Computed values

1. RuIn₂ (space group Fddd), under an applied pressure of 3 GPa: HSEsol near-Fermi-level density of states (DOS, window half-width ≈ 0.2 eV) 0.080 states/eV per atom
2. Fe₂AlSi (space group P4/mmm), -1.2% equibiaxial strain in (100): DFT (PBEsol) near-Fermi-level density of states (DOS, window half-width ≈ 0.2 eV) 0.865 states/eV per atom, mean magnitude of the group velocity on the Fermi surface 2.820 10⁵ m/s, energy difference ΔE with respect to the unstrained lattice 3.887 meV/atom, mean in-plane stress (negative in compression) -4.896 GPa
3. NbWMo₄ (space group Cmm2): DFT (r2SCAN) near-Fermi-level density of states (DOS, window half-width ≈ 0.2 eV) 0.489 states/eV per atom
4. CaPdBi (space group F4̄3m): DFT (PBEsol) near-Fermi-level density of states (DOS, window half-width ≈ 0.2 eV) 0.707 states/eV per atom, mean magnitude of the group velocity on the Fermi surface 4.727 10⁵ m/s, isotropic shear modulus μ (Hill approximation) 25.36 GPa, VRH Young's modulus 67.35 GPa, single-crystal elastic constant C11 110.8 GPa, single-crystal elastic constant C12 42.35 GPa